DFT results

TaNO (space group C2/m), Ge substitutional on Ta (next to 3 N and 3 O), 1/12 substitution by hybrid DFT (HSE06) -> substitutional energy 6.39 eV
Sc4HfRu (space group P4/mmm) by r²SCAN+SOC -> density of states within about 0.2 eV of the Fermi energy 0.909 states/eV per atom
CsTlTaCl₆ (space group P3m1) by MS2 -> cell volume per atom 29.5 Å³ per atom
Y₃Ag₃Al₈ (space group C2/m), Ge substitutional on Al (5-fold site), 1/16 substitution by optB88-vdW -> density of states within about 0.4 eV of the Fermi energy 0.387 states/eV per atom
ordered Cd₀.₇₅Hg₀.₂₅S₀.₇₅Te₀.₂₅ (space group Pmm2), P substitutional on S (site 2 of 3), 1/12 substitution by DFT (r2SCAN) (remark: doubtful: the k-mesh, or the interpolation on it, may be too coarse) -> total spin magnetic moment of the cell 0.333 μ_B, maximum atom-resolved spin moment 0.063 μ_B
La₂CoPtGe₄ (space group Amm2) by PET-OMat-S (machine-learned potential) -> cell volume per atom 20.5 Å³ per atom
Nb₃Si₂(100) surface (space group P4/mbm), thickness t = 16.8 Å by hybrid DFT (HSE06) (remark: doubtful: it includes the strain energy of another functional's geometry) -> surface energy γ 2.70 J/m2
TaPd₉Sb₂ (space group P4/mmm), neutral Ta-on-Sb antisite, 24-atom cell, μ_i = μ_i(pure element) by r²SCAN+SOC (remark: doubtful: it includes the strain energy of another functional's geometry) -> energy of formation 0.14 eV
potassium uranate (space group I4/mmm) by hybrid DFT (HSE06) -> E_form -2.79 eV per atom [experiment: formation enthalpy = -1921.3 kJ/mol (298 K)]
CoNi (space group P-6m2) by DFT (PBEsol) -> a 2.448 Å, c-axis lattice parameter 3.992 Å, ρ_calc 9.427 g cm⁻³, average nearest-neighbor distance 2.446 Å, mean Ni–neighbor distance (12 nearest neighbors) 2.447 Å
MgCr6P4 (space group P-6m2), neutral Cr vacancy (4-fold site), 33-atom cell by DFT (PBEsol) -> mean radial shift ⟨Δr⟩ of the defect's first neighbours (negative if inward) -0.025 Å, maximum change in position of a host atom 0.192 Å
Sr₅AgZn₄(110) surface (space group P4/mmm), thickness t = 10.7 Å by N12 (remark: doubtful) -> density of states within about 0.2 eV of the Fermi energy 0.878 states/eV per atom
MgZrRhIn (space group F-43m) by DFT (PBEsol) -> CBM effective mass 0.73 mₑ
Ba₃SnO (space group Imma), neutral vacant Ba site (13-fold site), 30 atoms per supercell by hybrid DFT (HSE06) -> calculated occupied-unoccupied gap 0.000 eV
K₅AuCl₄(010) surface (space group C2/m), thickness t = 8.9 Å by PET-OMat-S+D3(BJ) (machine-learned potential) -> surface energy γ 0.34 J/m2
Pd2SnTe3Se3 (space group Cm), neutral Pd vacancy (site 1 of 2), 27-atom cell, from the pure elements by DFT-LDA (remark: doubtful: it includes the strain energy of another functional's geometry) -> energy of formation 1.71 eV
Sr₂In₂O₅(100) surface (space group C2/m), thickness t = 4.8 Å by r²SCAN+rVV10 -> surface energy γ 0.80 J/m2
ordered Al₀.₅Ga₁.₅Te₅ (space group Cm) by r²SCAN+rVV10 -> mean Ga–neighbor distance (4 nearest neighbors) 2.661 Å, mean Al–neighbor distance (4 nearest neighbors) 2.652 Å
Pd3AgTe (space group P21/m) by HISS -> calculated band gap 0.00 eV
gallium(III) sulfide (space group Cmc2₁), two-dimensional crystal, 1L by HISS -> E_vac − E_CBM 4.27 eV
CaMgLa₂(110) surface (space group P4/mmm), thickness t = 5.7 Å by MVS -> WF 3.09 eV
CsCl-type RhIn (space group Pm-3m), Sn substituting for Rh, 1 in 16 by BEEF-vdW (remark: doubtful: it includes the strain energy of another functional's geometry) -> substitutional energy 2.74 eV
La₂Al₂Se (space group R-3m) by r²SCAN+D4 -> density of states within about 0.2 eV of the Fermi energy 0.418 states/eV per atom
CaF2 (space group Fm-3m), Bi substituting for Ca, 1 in 8 by DFT (r2SCAN) -> total spin magnetic moment of the cell 1 μ_B, maximum atom-resolved spin moment 0.321 μ_B